rev-vdW-DF2 run on YHTeSe (Pm, no. 6) finished: volume per atom = 26.9 Å³ per atom
DD-RSH-CAM+SOC run on BaMg2Sb2O8 (R-3, no. 148), using the BaMg2As2O8 cell parameters finished: calculated lowest direct band-gap energy E_dir = 5.925 eV